Simulation summary

compound	space group	system	functional	calculated band gap [eV]
hexagonal YFe5	P6/mmm, #191	(0001) plane strained biaxially by -1%	DFT-PBE	0.00